DFT results

Within rev-vdW-DF2, LiBa2Ca2N3 (P3m1) is found to have a volume of 21 Å^3/atom.
Tl2PdF4 (C2/m) was studied in r2SCAN, where its volume equals 19 Å^3/atom.
Within r2SCAN, Ti3CuC (Pm-3m) is found to have a volume of 14 Å^3/atom.
Y3ZrRh4 (P4/mmm) was studied in r2SCAN, where its volume equals 19 Å^3/atom.